DFT results

Calculations on an O atom (bonded to 1 In and 2 Ga at 1.86 to 2.11 Å) in amorphous ternary oxide containing indium and gallium in a mole ratio of 1 to 1 (defect-free, quenched sample 6) with LAK on r2SCAN geometries (remark: such values missed their lab check; a learned potential made the glass) yield an oxygen-17 quadrupolar coupling C_Q of 2.45 MHz. With ωB97M(2) with measured sublimation enthalpies and rev-vdW-DF2's formation energy of the solid, we obtain for the reaction 1/2 [ScCl3]2(g) + 12 Al(CH3)2Cl(g) → Al3Sc(s) + 6 Al(CH3)Cl2(g) + 3 AlCl(g) + 18 CH3(g) (remark: the same calculation in ωB97M-V missed its lab check) a heat of reaction at 298 K (ΔH) of 37.19 eV. With r2SCAN+rVV10, we obtain for XeF2/Si(111):CH3, with each top-layer Si bonded to a single CH3 (coverage 0.87 per nm², intact) (remark: the gap nearly closes, so it's sensitive to the cell and method; at best metastable, as a reacted form is lower in r2SCAN+rVV10) a net QTAIM charge of the adsorbate of -0.02 e and an adsorbate-induced shift of the vacuum level of 0.02 eV. Calculations on a 6-atom Fe cluster on bare wurtzite ZnO(10-10) (lowest heaped or upright form) with r2SCAN+rVV10 yield a smallest Fe-Fe separation within the cluster of 2.24 Å, a nearest-neighbour distance to surface O of 1.93 Å, a q_B(cluster) of 1.36 e, a net Hirshfeld spin moment of the cluster of 19.1 μ_B and a cluster–support adhesion energy, E_adh (gas-phase cluster fixed in the adsorbed geometry as reference, positive for binding) of 7.43 eV.